r²SCAN run on C diffusion along the Σ3 (111)[1-10] symmetric tilt grain boundary in bcc Nb (remark: this method missed its lab check; a lower structure of the clean boundary exists) finished: energy of the segregated solute minus that at its most stable site in bulk Nb = -0.52 eV